Simulation summary

the study of a defect (r2SCAN, against HSE06's band edges) gives the S interstitial in ordered In0.5GaAl0.5O3 (space group C2/c) a ΔH_f of the defect at E_F = E_VBM + E_g/2 in its most favorable growth limit of 4.25 eV and an energy to form the interstitial from its elemental reservoir at a mid-gap Fermi level of 4.11 eV.

the study of a defect (r2SCAN, against HSE06's band edges) gives a Ni atom occupying a Pt lattice site in Pt3Zr3Sb4 (space group I-43d) a ΔH_f of the defect at E_F = E_VBM + E_g/2 in its most favorable growth limit of -0.05 eV.

the study of a defect (r2SCAN, against HSE06's band edges) gives the Fe interstitial in ordered Cd0.75Zn0.25Te (space group I-42m) a ΔH_f of the defect at E_F = E_VBM + E_g/2 in its most favorable growth limit of 1.99 eV and an energy to form the interstitial from its elemental reservoir at a mid-gap Fermi level of 1.99 eV.

the study of a defect (r2SCAN, against HSE06's band edges) predicts that the C interstitial in ordered CdSiAs1.5P0.5 (space group C2) has a ΔH_f of the defect at E_F = E_VBM + E_g/2 in its most favorable growth limit of 3.86 eV and an energy to form the interstitial from its elemental reservoir at a mid-gap Fermi level of 3.63 eV.

the study of a defect (r2SCAN+rVV10, against HSE06's band edges) predicts that an As atom occupying a Se lattice site in InScSe2 (space group R-3m) has a ΔH_f of the defect at E_F = E_VBM + E_g/2 in its most favorable growth limit of 0.18 eV.

the study of a defect (r2SCAN, against HSE06's band edges) predicts that the O interstitial in chalcopyrite copper indium selenide (space group I-42d) has a ΔH_f of the defect at E_F = E_VBM + E_g/2 in its most favorable growth limit of 1.51 eV and an energy to form the interstitial from its elemental reservoir at a mid-gap Fermi level of -0.38 eV.

the study of a defect (r2SCAN, against HSE06's band edges) gives the Ni interstitial in rocksalt calcia a ΔH_f of the defect at E_F = E_VBM + E_g/2 in its most favorable growth limit of 4.91 eV and an energy to form the interstitial from its elemental reservoir at a mid-gap Fermi level of 4.91 eV.

the study of a defect (r2SCAN, against HSE06's band edges) predicts that a Mo atom occupying a Si lattice site in δ′-strontium metasilicate (space group P2_1/c) has a ΔH_f of the defect at E_F = E_VBM + E_g/2 in its most favorable growth limit of 1.55 eV.

the study of a defect (r2SCAN, against HSE06's band edges) predicts that the H interstitial in InMg2SbN4 (space group Pmn2_1) has a ΔH_f of the defect at E_F = E_VBM + E_g/2 in its most favorable growth limit of 0.33 eV.

the study of a defect (r2SCAN+rVV10, against HSE06's band edges) predicts that the Cd interstitial in DyK3As2S8 (space group C2/c) has a ΔH_f of the defect at E_F = E_VBM + E_g/2 in its most favorable growth limit of 2.15 eV and an energy to form the interstitial from its elemental reservoir at a mid-gap Fermi level of 0.61 eV.

the study of a defect (r2SCAN, against HSE06's band edges) gives La on Sr's site in Ruddlesden-Popper Sr2TiO4 (space group I4/mmm) a ΔH_f of the defect at E_F = E_VBM + E_g/2 in its most favorable growth limit of -2.25 eV.

the study of a defect (r2SCAN, against HSE06's band edges, with one trapped carrier's self-interaction removed) predicts that a Ta atom occupying a Sb lattice site in NbSb3O8 (space group P1) has a ΔH_f of the defect at E_F = E_VBM + E_g/2 in its most favorable growth limit of 0.21 eV.

the study of a defect (r2SCAN, against HSE06's band edges) predicts that a Mg atom occupying a Sc lattice site in Sc2Sr2O5 (space group C2/m) has a ΔH_f of the defect at E_F = E_VBM + E_g/2 in its most favorable growth limit of -0.39 eV.

the study of a defect (r2SCAN, against HSE06's band edges, with one trapped carrier's self-interaction removed) gives the Na interstitial in post-perovskite magnesium metagermanate (space group Cmcm) a ΔH_f of the defect at E_F = E_VBM + E_g/2 in its most favorable growth limit of 4.50 eV and an energy to form the interstitial from its elemental reservoir at a mid-gap Fermi level of 2.51 eV.

the study of a defect (r2SCAN, against HSE06's band edges) predicts that a Fe atom occupying an In lattice site in stannite InZn2CuS4 has a ΔH_f of the defect at E_F = E_VBM + E_g/2 in its most favorable growth limit of 0.39 eV.

the study of a defect (r2SCAN, against HSE06's band edges) gives the Mg interstitial in ordered Ge0.5Si0.5O2 (space group P3_121) a ΔH_f of the defect at E_F = E_VBM + E_g/2 in its most favorable growth limit of 1.43 eV and an energy to form the interstitial from its elemental reservoir at a mid-gap Fermi level of -2.15 eV.

the study of a defect (r2SCAN+rVV10, against HSE06's band edges) gives an Al atom occupying a Si lattice site in In2CdSiAs4 (space group I-42m) a ΔH_f of the defect at E_F = E_VBM + E_g/2 in its most favorable growth limit of 0.30 eV.

the study of a defect (r2SCAN+rVV10, against HSE06's band edges) gives a Sb atom occupying a Se lattice site in As2Te2Se (space group R-3m) a ΔH_f of the defect at E_F = E_VBM + E_g/2 in its most favorable growth limit of 1.06 eV.

the study of a defect (r2SCAN+rVV10, against HSE06's band edges) predicts that Te vacancy in CdZnTe2 (space group I-42d) has a ΔH_f of the defect at E_F = E_VBM + E_g/2 in its most favorable growth limit of 1.84 eV.

the study of a defect (r2SCAN+rVV10, against HSE06's band edges) gives a Cr atom occupying an As lattice site in InAsS4 (space group I-4) a ΔH_f of the defect at E_F = E_VBM + E_g/2 in its most favorable growth limit of 1.51 eV.

the study of a defect (r2SCAN, against HSE06's band edges) gives a vanadium atom occupying a Ge lattice site in Sc2GeO5 (space group C2/c) a ΔH_f of the defect at E_F = E_VBM + E_g/2 in its most favorable growth limit of -0.08 eV.

the study of a defect (r2SCAN+rVV10, against HSE06's band edges, with one trapped carrier's self-interaction removed) gives an Ag atom occupying a Mg lattice site in ordered Mg0.75Hg0.25Te (space group P-43m) a ΔH_f of the defect at E_F = E_VBM + E_g/2 in its most favorable growth limit of 0.53 eV.

the study of a defect (r2SCAN+rVV10, against HSE06's band edges) predicts that a Cl atom occupying an As lattice site in Bi4As2S3 (space group P-3m1) has a ΔH_f of the defect at E_F = E_VBM + E_g/2 in its most favorable growth limit of -0.33 eV.

the study of a defect (r2SCAN, against HSE06's band edges, with one trapped carrier's self-interaction removed) gives a Cu atom occupying a Mg lattice site in NaCl-type magnesium selenide a ΔH_f of the defect at E_F = E_VBM + E_g/2 in its most favorable growth limit of 0.55 eV.